Computed values

HfTiW14 (space group Cmmm, no. 65), neutral V_{W} (site 3 of 6), vs. pure elements, 32 atoms/cell; DFT-PBEsol; formation energy: 3.33 eV
Pd5Au (space group C2/m), (100) surface, 11.3 Å film; HSE12; theoretical band gap: 0.00 eV
ZrTi2Nb2N5 (space group I4mm, no. 107), (110) facet, 8.7 Å thick film; HSEsol; theoretical band gap: 0.00 eV
Hf3Cu4Si4 (space group C2/m, no. 12), As_{Si} (3-fold site), substitution level 1/12; SG4; density of states within about 0.4 eV of the Fermi level: 0.401 states/eV per atom
HfTi2Te6 (space group P-31m), sheet, 4 layers; SCAN+rVV10; density of states within about 0.2 eV of the Fermi level: 0.385 states/eV per atom
Cd5S4Se (space group I-4, no. 82), (100) facet, 4.6 Å thick film; DFT (LDA); ionization energy: 6.03 eV
MgNiSi (space group P4/nmm), (100) surface, 7.7 Å film; WC; work function: 4.17 eV
Al5P4Sb (space group Cm, no. 8), (010) facet, 5.9 Å thick film; HSE12s; theoretical smallest direct gap: 0.934 eV
LiTlZnSe2 (space group P3m1), Sb substituting for Se (next to 1 Li and 3 Zn), 1 in 12; rVV10 (remark: doubtful); net spin moment of the cell: 0.351 μB; largest spin moment on one atom: 0.061 μB
HfMo3Se2Te6 (space group P3m1), As substituting for Te (site 5 of 6), 1 in 24; rVV10; density of states within about 0.4 eV of the Fermi level: 0.355 states/eV per atom
Y2PTe (space group R-3m), neutral P vacancy, 28-atom cell; DFT-PBEsol; density of states within about 0.4 eV of the Fermi level: 0.382 states/eV per atom
AgAlGeO4 (space group I-4, no. 82), Zn_{Al}, substitution level 1/5; DFT-PBEsol; net spin moment of the cell: 1 μB; largest spin moment on one atom: 0.109 μB